## ordered Sc0.6In0.4N [C2/m, #12], Cd on the In site (Cd_{In}), 1 in every 6 substituted
PBE results
energy of substitution: 1.5 eV

## TaMoS2Se2 [P3m1, #156], Bi on the Se site (Bi_{Se}) (next to 3 Mo), 1 in every 8 substituted
MACE-MPA-0 (machine-learned potential) results
remark: doubtful: it includes the strain energy of another functional's geometry
energy of substitution: 1.9 eV

## ZrSnS2Se2 [P3m1, #156], Ga on the Sn site (Ga_{Sn}), 1 in every 4 substituted
LDA results
remark: doubtful: it includes the strain energy of another functional's geometry
energy of substitution: 0.4 eV

## Ti2CO [R-3m, #166], F on the O site (F_{O}), 1 in every 7 substituted
SevenNet-l3i5 (machine-learned potential) results
energy of substitution: 1.0 eV

## Sc2H3F3 [R32, #155], O on the F site (O_{F}), 1 in every 12 substituted
SevenNet-l3i5 (machine-learned potential) results
energy of substitution: 1.2 eV

## HfZrAs3Se [Cmm2, #35], Si on the As site (Si_{As}) (5-fold site), +3% biaxial strain in the (110) plane (indexed on the ordered cell), 1 in 12
PET-OMat-S (machine-learned potential) results
energy of substitution: 1.4 eV

## ordered HfS0.5Se1.5 [P-3m1, #164], P on the S site (P_{S}), 1 in every 6 substituted
SevenNet-l3i5+D3(BJ) (machine-learned potential) results
energy of substitution: 2.2 eV

## barium pernitride (BaN2) [C2/c, #15], C on the N site (C_{N}), 1 in every 16 substituted
r2SCAN results
energy of substitution: 0.0 eV

## ordered Hf1.5Ti1.5CN2 [Cm, #8], Sn on the Ti site (Sn_{Ti}) (next to 1 C and 5 N), 1 in every 9 substituted
SevenNet-0 (machine-learned potential) results
energy of substitution: 5.3 eV

## ordered Hf0.5Zr0.5SSe [P-3m1, #164], Te on the S site (Te_{S}), 1 in every 8 substituted
LDA results
remark: doubtful: it includes the strain energy of another functional's geometry
energy of substitution: 1.4 eV

## NbWS3Te [P3m1], Sb substituting for Nb, 1 in 4
rev-vdW-DF2 results
remark: doubtful: it includes the strain energy of another functional's geometry
energy of substitution: 3.5 eV

## BePdF6 [R-3, #148], Pt on the Pd site (Pt_{Pd}), 1 in every 4 substituted
PBE results
remark: doubtful
energy of substitution: -0.6 eV